molybdenum (space group Im-3m), Sb solute atom at the (110) surface, unreconstructed, with the step along [1-11], on the vicinal (5 4 -1) surface with terraces 11.5 Å wide, one Sb per 8.1 Å of step | RPBE on rescaled PBEsol geometries (remark: the same calculation in r2SCAN+rVV10 missed its lab check) | binding energy to the step (from its best terrace site to its best step site, positive if it gathers at steps): 0.49 eV | change in the step energy per length (on moving the Sb from the terrace to the step): -59 meV/Å | log10 of the ratio of its best step site's occupancy to its best terrace site's (dilute Boltzmann estimate at 25 °C): 8.3 | log10 of the ratio of its best step site's occupancy to its best terrace site's (dilute Boltzmann estimate at 200 °C): 5.2 | log10 of the ratio of its best step site's occupancy to its best terrace site's (dilute Boltzmann estimate at 400 °C): 3.7
Cu (space group Fm-3m), solute Mg on the (100) surface, unreconstructed, with the step along [011], on the vicinal (9 -1 1) surface with terraces 11.4 Å wide, one Mg per 7.6 Å of step | RPBE on rescaled PBEsol geometries (remark: the same calculation in r2SCAN+rVV10 missed its lab check) | binding energy to the step (from its best terrace site to its best step site, positive if it gathers at steps): -0.07 eV | change in the step energy per length (on moving the Mg from the terrace to the step): 9 meV/Å | log10 of the ratio of its best step site's occupancy to its best terrace site's (dilute Boltzmann estimate at 25 °C): -1.2 | log10 of the ratio of its best step site's occupancy to its best terrace site's (dilute Boltzmann estimate at 200 °C): -0.7 | log10 of the ratio of its best step site's occupancy to its best terrace site's (dilute Boltzmann estimate at 400 °C): -0.5